- MnN (I4/mmm), P on the N site (P_N), 1-in-16 replacement: HISS largest spin moment on one atom 3.754 μB
- Na₃Ca₂TaO₆ (Fddd), Cl on the O site (Cl_O) (site 1 of 2), 1-in-12 replacement: B3LYP (remark: doubtful: differences from other cells or methods may come from unequal k-meshes, smearings or other settings) largest spin moment on one atom 0.436 μB
- NiTi₂O₅ (Cmcm), (001) slab, 9.8 Å thin film: r2SCAN+rVV10 largest spin moment on one atom 1.655 μB
- AuCoS₂ (R-3m), (10-10) slab, 3.8 Å thin film: DFT-PBEsol largest spin moment on one atom 0.463 μB